r2SCAN+rVV10 gives the band of the antisymmetric C-H stretch of CH3 bonded to N (the 2nd highest in wavenumber of 4 such; one mode per cell) at the reacting site after the step Hf(NEtMe)4 → Hf(NEtMe)3* + NEtMe* on bare α-quartz SiO2(0001), closed by siloxane bridges (1.4 nm² cell) (remark: not checked against measurements; the product may have lower forms) an infrared intensity per cell for polarization perpendicular to the surface of 0.5 km/mol.
rev-vdW-DF2 gives the band of the symmetric Si-H stretch of SiH2 bonded to C and Ge (one mode per cell) at the reacting site after the step SiH3CH3(g) → SiH2CH3* + H* (at neighbouring atoms of two dimers in one row (bare Ge and bare Ge)) on clean 2×1-reconstructed Si(001) surface (2.4 nm² surface cell) (remark: not checked against measurements; the product may have lower forms) an infrared intensity per cell for polarization perpendicular to the surface of 27 km/mol.